BiGe2O6 [P-31m], element: Bi; r²SCAN; mean screening shift of Bi 4f7/2: 0.14 eV
Bi3SbAs2 [Cm], element: Bi; r²SCAN; mean screening shift of Bi 4f7/2: -0.09 eV